First-principles data

GGA-PBEsol predicts that LuInSe2 (space group R3m) (+1% isotropic strain within the (0001) plane) has a volume per atom of 26.6 Å³/atom. r²SCAN predicts that Zn3TeS2 (space group I212121) (+2% isotropic strain within the (001) plane) (remark: without LO-TO splitting) has a highest phonon wavenumber at q = 0 (without LO–TO splitting) of 310 cm^-1.